Simulation summary

orthorhombic Cu$_9$Ta$_{16}$O$_{48}$ [No. 69] by r²SCAN+U -> magnetization M 0.10 Bohr magnetons per atom
tetragonal Rb$_2$PaMoO$_6$ [No. 139] by r2SCAN meta-GGA -> d$_{NN}$(Mo–O) 1.88 angstrom, d$_{NN}$(Pa–O) 2.13 angstrom, d$_{NN}$(Rb–O) 2.97 angstrom
hexagonal La$_3$Pt$_2$ZnIn$_3$ [No. 189] by r2SCAN meta-GGA -> width of the energy range where the principal components of Re ε differ in sign 0.00 eV, ⟨ε$_2$^inter⟩ (800–2500 nm) 42
DyAg2In [Fm-3m] by r2SCAN meta-GGA -> plasma energy ħω_p 5.01 eV, rms Fermi velocity ⟨v_F²⟩^(1/2) 7.69 ×10⁵ m/s, ρ·λ 16.0 ×10⁻¹⁶ Ω m²
hexagonal Y$_6$AuBi$_2$ [No. 189] by r²SCAN+rVV10 -> formation energy from the elements -0.76 eV atom⁻¹
tetragonal Li$_2$AgZrF$_8$ [No. 82] by r2SCAN meta-GGA -> magnetization M 0.08 Bohr magnetons per atom
tetragonal Y$_5$RuAu$_4$ [No. 123] by r2SCAN meta-GGA -> reflectance at 450 nm 35 %, reflectance at 550 nm 49 %, reflectance at 633 nm 50 %, reflectance at 650 nm 51 %
CaTi(PO4)2 [C2/c] by r2SCAN meta-GGA -> mean net atomic charge of Ca from Bader analysis 1.70 e, mean net atomic charge of Ti from Bader analysis 2.45 e, mean net atomic charge of P from Bader analysis 3.89 e, mean net atomic charge of O from Bader analysis -1.49 e